DFT results

amorphous-phase InGaZnO₄, O atom (bonded to 3 In and 1 Ga; 3.26 Å from the defect) at interstitial H (charge +1; as a hydroxyl; nearest metals Zn at 2.5 Å, Zn at 2.5 Å, In at 2.6 Å, In at 2.8 Å and In at 3.1 Å) / r²SCAN (remark: not checked against measurements; a learned potential made the glass; includes a lasting rearrangement of the glass; without the cell's charged background, about 0.2 eV higher per unit of positive charge; with the core hole its sign may differ) / ΔE_B(O 1s, initial state) with respect to the pristine-film O average: 0.47 eV / initial-state chemical shift of the O 1s XPS binding energy from the same atom's defect-free value: 0.36 eV